Computed values

Formula & Space group & Case & Method & Result \\
\hline
orthorhombic Ta2NbN3 (tantalum niobium nitride) & Imm2 & (001)-plane biaxial strain: +1.2% & r2SCAN meta-GGA & longest Ta bond length in the first coordination shell 2.185 Å; strain perpendicular to the (001) plane -0.806 % \\
orthorhombic TaNBr & Cmmm & - & GGA-PBE & longest Ta bond length in the first coordination shell 2.091 Å \\
orthorhombic Ta3CN2 & Amm2 & (001)-plane biaxial strain: -1.5% & GGA-PBE & longest Ta bond length in the first coordination shell 2.181 Å; strain perpendicular to the (001) plane 1.113 % \\
orthorhombic Ta2O5 (tantalum oxide) & Pmm2 & (001)-plane biaxial strain: +1% & GGA-PBE & longest Ta bond length in the first coordination shell 2.521 Å; strain perpendicular to the (001) plane -0.578 % \\
monoclinic La2TaNbO8 (lanthanum tantalum niobium oxide) & C2 & (100)-plane biaxial strain: -0.75% & r2SCAN meta-GGA & longest Ta bond length in the first coordination shell 1.940 Å; strain perpendicular to the (100) plane 0.620 % \\
Ta2WC3 & C2/m & +1.2% uniaxial strain along [010] & GGA-PBEsol & longest Ta bond length in the first coordination shell 2.223 Å; average strain perpendicular to the loading direction -0.329 % \\
monoclinic TiNb2TaO8 (titanium niobium tantalum oxide) & Pm & (010)-plane biaxial strain: -1.6% & r2SCAN meta-GGA & longest Ta bond length in the first coordination shell 2.020 Å; strain perpendicular to the (010) plane 1.579 % \\
monoclinic Ta3Nb2C5 (tantalum niobium carbide) & Cm & under uniaxial strain of +1.5% in the [001] direction & GGA-PBEsol & longest Ta bond length in the first coordination shell 2.286 Å; average strain perpendicular to the loading direction -0.508 % \\
orthorhombic Ti2V4TaNbSi8 & Amm2 & - & GGA-PBEsol & longest Ta bond length in the first coordination shell 2.997 Å \\
orthorhombic VTaGe4 (vanadium tantalum germanide) & Pmc21 & - & r2SCAN meta-GGA & longest Ta bond length in the first coordination shell 2.943 Å \\
orthorhombic Ba2Ta2O7 (barium tantalum oxide) & Imma & (010)-plane biaxial strain: +0.75% & r2SCAN meta-GGA & longest Ta bond length in the first coordination shell 2.042 Å; strain perpendicular to the (010) plane -0.691 % \\
TiTaNbN3 & Pmm2 & -1% uniaxial strain along [001] & GGA-PBEsol & longest Ta bond length in the first coordination shell 2.195 Å; average strain perpendicular to the loading direction 0.242 % \\
monoclinic Ta2Nb3TiC6 (tantalum niobium titanium carbide) & Pm & under uniaxial strain of -2.4% in the [010] direction & r2SCAN meta-GGA & longest Ta bond length in the first coordination shell 2.245 Å; average strain perpendicular to the loading direction 0.547 % \\
monoclinic Bi2TaNbO8 (bismuth tantalum niobium oxide) & Pm & under uniaxial strain of -1.5% in the [100] direction & GGA-PBEsol & longest Ta bond length in the first coordination shell 2.097 Å; average strain perpendicular to the loading direction 0.163 % \\
orthorhombic TaRe2Mo2P5 (tantalum rhenium molybdenum phosphide) & Amm2 & at 7.5 GPa & GGA-PBE & longest Ta bond length in the first coordination shell 2.475 Å; volume change -3.135 % \\
orthorhombic Pb2BiTaO6 (lead bismuth tantalum oxide) & Amm2 & (001)-plane biaxial strain: -1% & GGA-PBEsol & longest Ta bond length in the first coordination shell 1.906 Å; strain perpendicular to the (001) plane 1.816 % \\
orthorhombic TaTi3Si4 (tantalum titanium silicide) & Pmmm & (001)-plane biaxial strain: +4.5% & r2SCAN meta-GGA & longest Ta bond length in the first coordination shell 2.954 Å; strain perpendicular to the (001) plane -4.335 % \\
monoclinic intermetallic TiTa5Ru6 & P2/m & at 3 GPa & r2SCAN meta-GGA & longest Ta bond length in the first coordination shell 2.922 Å; volume change -1.105 % \\
Ta2W3Ge2Si8 & Fmm2 & - & r2SCAN meta-GGA & longest Ta bond length in the first coordination shell 2.688 Å \\
monoclinic Ta3NbO10 (tantalum niobium oxide) & Pm & (001)-plane biaxial strain: +2.4% & DFT-LDA & longest Ta bond length in the first coordination shell 2.024 Å; strain perpendicular to the (001) plane -0.314 % \\
orthorhombic TaWN2 (tantalum tungsten nitride) & Imm2 & (001)-plane biaxial strain: +0.5% & GGA-PBE & longest Ta bond length in the first coordination shell 2.226 Å; strain perpendicular to the (001) plane -0.295 % \\
orthorhombic TaNb2C3 (tantalum niobium carbide) & Immm & - & DFT-LDA & longest Ta bond length in the first coordination shell 2.211 Å \\
TaNb3N4 & Pmm2 & -3% uniaxial strain along [010] & GGA-PBE & longest Ta bond length in the first coordination shell 2.258 Å; average strain perpendicular to the loading direction 0.554 % \\
orthorhombic Ta2AsP & Imm2 & under uniaxial strain of -0.5% in the [010] direction & GGA-PBE & longest Ta bond length in the first coordination shell 2.623 Å; average strain perpendicular to the loading direction 0.185 % \\